With r²SCAN+SOC, we obtain for IrPd2Zn5 [No. 139] an electronic DOS in a window of about ±0.4 eV centered on the Fermi energy of 0.281 states/eV per atom.

Calculations on a neutral V-on-Pt antisite (site 3 of 4) in VMoPt4Si6 [Pm] (24-atom cell) with DFT (r2SCAN) yield an electronic DOS in a window of about ±0.4 eV centered on the Fermi energy of 0.313 states/eV per atom.